Calculated properties

half-Heusler ScPdBi; r2SCAN with spin–orbit coupling; valence-band split-off energy: 0.50 eV; spin splitting ΔE$_{VB}$: 0.00 meV; spin-orbit-induced spin splitting in the conduction band: 37 meV; spin-splitting parameter α of the conduction band: 0.44 eV Å
NaCa2LaSe4 (space group P2/m); r2SCAN with spin–orbit coupling; valence-band split-off energy: 0.36 eV; spin splitting ΔE$_{VB}$: 0.00 meV; α (VB spin splitting): 0.00 eV Å; spin-orbit-induced spin splitting in the conduction band: 0.00 meV; spin-splitting parameter α of the conduction band: 0.00 eV Å